Computed values

## Pt-Zn-Sn compound Pt2Zn3Sn2 [P63/mmc], Ag_{Zn} (9-fold site), 1 in 18
PET-OMat-S (machine-learned potential) results
substitution energy: 0.69 eV

## β-tungsten silicide, Bi_{Si}, 1 in 18
DFT (LDA) results
remark: doubtful: it includes the strain energy of another functional's geometry
substitution energy: 4.87 eV

## β-B3Si, Sn_{Si} (site 2 of 2), 1 in 8
PET-OMAD-S (machine-learned potential) results
substitution energy: 0.95 eV

## stannite CZGeS, In_{Ge}, 1 in 5
optB88-vdW results
remark: doubtful: it includes the strain energy of another functional's geometry
substitution energy: -0.49 eV

## Pd5AgSi (palladium silver silicide) [P4/mmm], Mg_{Ag}, 1 in 4
r2SCAN+SOC results
remark: doubtful: it includes the strain energy of another functional's geometry
substitution energy: -1.67 eV

## Sr-Rh-Au-Ga compound SrRhAuGa2 [Cmme], Co_{Rh}, 1 in 6
DFT-r2SCAN results
substitution energy: 1.73 eV

## PbO2 (plumbic oxide) [Pnma], Y_{Pb}, 1 in 8
r2SCAN+SOC results
remark: doubtful: it includes the strain energy of another functional's geometry
substitution energy: -5.86 eV

## Al3As2Sb [P1], Zn_{Al} (site 4 of 6), 1 in 12
SCAN+rVV10 results
remark: doubtful: it includes the strain energy of another functional's geometry
substitution energy: 0.97 eV

## V-Ru compound V8Ru [I4/mmm], Nb_{V} (next to 2 Ru and 6 V), 1 in 24
DFT-HSE06 results
remark: doubtful: the cells may differ in a second way, such as a distortion that only some of them made, so their differences needn't come from the stated change
substitution energy: 0.15 eV

## MgCd5S2Te4 [P3m1], P_{Te} (site 3 of 4), 1 in 12
DFT (LDA) results
remark: doubtful: it includes the strain energy of another functional's geometry
substitution energy: 0.93 eV

## Ta3Nb5P8 (tantalum niobium phosphide) [P1], Si_{P} (site 1 of 5), 1 in 16
PET-OMAD-S (machine-learned potential) results
substitution energy: 1.42 eV

## Hf5Si3 (hafnium silicide) [P63/mcm], Zn_{Si}, 1 in 12
DFT-HSE06 results
remark: doubtful: it includes the strain energy of another functional's geometry
substitution energy: 1.73 eV

## YMn6Sn6 (Y166) [P6/mmm], Fe_{Mn}, 1 in 18
DFT-r2SCAN results
substitution energy: 0.22 eV

## orthorhombic cadmium diphosphide, Te_{P} (site 2 of 2), 1 in 16
SevenNet-0+D3(BJ) (machine-learned potential) results
substitution energy: 0.55 eV

## Nb-Mo compound Nb3Mo4 [R-3], Ta_{Nb}, 1 in 12
DFT-r2SCAN results
substitution energy: -0.15 eV

## Co-Cu-In compound CoCuIn2 [P6/mmm], Pb_{In} (next to 6 Cu), 1 in 18
DFT-r2SCAN results
substitution energy: 0.77 eV

## MgPb2Sn2S5 (magnesium lead tin sulfide) [R3m], Se_{S} (site 3 of 5), 1 in 15
PET-MAD-S 1.6 (machine-learned potential) results
substitution energy: 0.17 eV

## wurtzite magnesium telluride [P63mc], Rh_{Mg}, 1 in 18
DFT (LDA) results
remark: doubtful: it includes the strain energy of another functional's geometry
substitution energy: 3.79 eV

## HfRu3C (hafnium ruthenium carbide) [Pm-3m], B_{C}, 1 in 8
DFT-PBEsol results
substitution energy: -0.66 eV

## Pt2Al3 [P-3m1], Mo substituting for Pt, 1 in 18
PET-OMAD-S (machine-learned potential) results
substitution energy: 3.58 eV

## Mg2BiPO6 [Cmcm], Se_{O} (4-fold site), 1 in 24
r2SCAN+rVV10 results
substitution energy: 4.85 eV

## ZrTiN2 (zirconium titanium nitride) [P4mm], S_{N} (site 3 of 6), 1 in 24
r2SCAN+SOC results
substitution energy: 3.35 eV

## LiNbO3-type magnesium titanium trioxide [R3c], H_{O}, 1 in 24
DFT-r2SCAN results
substitution energy: 5.27 eV

## Mg-Au compound Mg3Au [P63cm], Cu_{Au}, 1 in 6
r2SCAN+SOC results
remark: doubtful: it includes the strain energy of another functional's geometry
substitution energy: 1.66 eV